First-principles data

Formula; System; Functional; Transition-state interatomic distance of the F–H bond made in the reaction [Å]; d(Sn–H) at the TS (bond cleaved) [Å]; d(Ge–F) at the TS (bond cleaved) [Å]; Lower bound on the TS imaginary frequency [cm⁻¹]
H-covered Ge(111) surface, apart from the reacting sites; reaction F* + H* → HF(g) (recombinative desorption) at two neighbouring top atoms (Ge-F and Sn-H), 1.25 nm² simulation cell; r²SCAN+rVV10; 1.24; 2.00; 1.99; 1045